First-principles data

Sr3MoO6 (C2/m)
functional: DFT (r2SCAN)
n(Mo 4d) per atom summed over filled states: 3.3
centre of gravity of the occupied Mo 4d states with respect to the top of the valence band: -3.91 eV
n(O 2p) per atom summed over filled states: 5.1
centre of gravity of the occupied O 2p states with respect to the top of the valence band: -1.72 eV

PaAs2 (P4/nmm)
functional: DFT (r2SCAN)
n(Pa 6d) per atom summed over filled states: 3.0
n(Pa 5f) per atom summed over filled states: 1.7
occupied Pa 5f band center relative to the Fermi level: -1.55 eV
n(As 4s) per atom summed over filled states: 1.5
occupied As 4s band center relative to the Fermi level: -10.84 eV
n(As 4p) per atom summed over filled states: 3.3

Ga2Au2Cu5 (No. 2)
functional: DFT (r2SCAN)
n(Cu 3d) per atom summed over filled states: 9.8
occupied Cu 3d band center relative to the Fermi level: -3.16 eV
n(Au 5d) per atom summed over filled states: 9.7
occupied Au 5d band center relative to the Fermi level: -5.01 eV
n(Ga 4s) per atom summed over filled states: 1.4
occupied Ga 4s band center relative to the Fermi level: -7.04 eV

Au2PdAl (Cmcm)
functional: DFT (r2SCAN)
n(Au 5d) per atom summed over filled states: 9.7
occupied Au 5d band center relative to the Fermi level: -4.90 eV
n(Pd 4d) per atom summed over filled states: 9.4
occupied Pd 4d band center relative to the Fermi level: -2.80 eV
n(Al 3p) per atom summed over filled states: 2.3
occupied Al 3p band center relative to the Fermi level: -4.41 eV

PtInS (Pmn21)
functional: DFT (r2SCAN)
n(Pt 5d) per atom summed over filled states: 8.8
occupied Pt 5d band center relative to the Fermi level: -3.76 eV
n(In 5s) per atom summed over filled states: 1.2
occupied In 5s band center relative to the Fermi level: -5.76 eV
n(In 5p) per atom summed over filled states: 1.7
n(S 3p) per atom summed over filled states: 4.5

Au8Pd6Mg (No. 148)
functional: DFT (r2SCAN)
n(Pd 4d) per atom summed over filled states: 9.5
occupied Pd 4d band center relative to the Fermi level: -2.04 eV
n(Au 5d) per atom summed over filled states: 9.7
occupied Au 5d band center relative to the Fermi level: -4.13 eV

Co8LaP5 (No. 59)
functional: DFT (r2SCAN)
n(P 3p) per atom summed over filled states: 3.7
occupied P 3p band center relative to the Fermi level: -5.52 eV

Hg2SeBrCl (No. 12)
functional: r²SCAN+rVV10
n(Cl 3p) per atom summed over filled states: 5.6
centre of gravity of the occupied Cl 3p states with respect to the top of the valence band: -2.41 eV